Simulation summary

transition-state theory on PBEsol with r²SCAN+rVV10's prefactor predicts that a Pt adatom on Al(110) (remark: the same calculation in r2SCAN+rVV10 missed its lab check on barriers; the adatom is metastable, as it's lower once it enters or rearranges the surface; the prefactor is assumed, and may be tenfold off) has a site-exchange rate per path with a top-layer atom, 25 °C of 14000 s⁻¹, a site-exchange rate per path with a top-layer atom, 100 °C of 610000 s⁻¹, a site-exchange rate per path with a top-layer atom, 250 °C of 4.5e+07 s⁻¹ and a site-exchange rate per path with a top-layer atom, 400 °C of 4.9e+08 s⁻¹.